{"formula": "Ti6NiBi2", "sg": "P-62m", "xc": "r2SCAN", "lowest ω_opt(Γ) (< 0 if imaginary) [1/cm]": 81.75}
{"formula": "Mg4Pd3Au", "sg": "R-3m", "xc": "PET-MAD-S 1.6 (machine-learned potential)", "lowest ω_opt(Γ) (< 0 if imaginary) [1/cm]": 66.10}
{"formula": "C16H20S2", "sg": "P-1", "case": "at 1 GPa", "xc": "rVV10", "lowest ω_opt(Γ) (< 0 if imaginary) [1/cm]": 58.42}
{"formula": "Ti4CrNi3", "sg": "P4/mmm", "xc": "PET-OMat-S (machine-learned potential)", "lowest ω_opt(Γ) (< 0 if imaginary) [1/cm]": 67.66}
{"formula": "tantalum niobium nitride TaNbN2", "sg": "Imm2", "case": "biaxially strained by -2% in the (001) plane", "xc": "PBEsol", "lowest ω_opt(Γ) (< 0 if imaginary) [1/cm]": 200.8}
{"formula": "cobalt nitride Co6N", "sg": "P-31m", "xc": "MACE-MPA-0 (machine-learned potential)", "lowest ω_opt(Γ) (< 0 if imaginary) [1/cm]": 134.5}
{"formula": "orthorhombic KCNS", "case": "+2% uniaxial strain parallel to [100]", "xc": "PBEsol", "lowest ω_opt(Γ) (< 0 if imaginary) [1/cm]": 61.43, "⟨ε_∞⟩": 2.941, "n_∞ (orientational average)": 1.715, "observed": "unstrained KCNS (Pbcm): refractive index 1.66 (at 589 nm)"}
{"formula": "iridium cobalt silicide Ir6CoSi7", "sg": "P4/mmm", "xc": "MACE-MPA-0 (machine-learned potential)", "lowest ω_opt(Γ) (< 0 if imaginary) [1/cm]": -59.90}
{"formula": "InBr", "sg": "Cmcm", "case": "-1.5% biaxial strain in the (010) plane", "xc": "LDA", "lowest ω_opt(Γ) (< 0 if imaginary) [1/cm]": 26.21}
{"formula": "InAuS", "sg": "R-3m", "xc": "PET-OMat-S (machine-learned potential)", "lowest ω_opt(Γ) (< 0 if imaginary) [1/cm]": -55.25}
{"formula": "Ba2Y2O4IBr", "sg": "P4mm", "xc": "SevenNet-0 (machine-learned potential)", "lowest ω_opt(Γ) (< 0 if imaginary) [1/cm]": -35.99}
{"formula": "zinc yttrium tin nitride ZnY2SnN4", "sg": "I-42m", "xc": "SevenNet-0 (machine-learned potential)", "lowest ω_opt(Γ) (< 0 if imaginary) [1/cm]": 131.5}